Within r²SCAN, NaSr3TaO6 (R-3c) is found to have a shear modulus of 58 GPa and an E of 146 GPa. Within r²SCAN, AlAgSi3O8 (#2) is found to have a shear modulus of 29 GPa and an E of 76 GPa.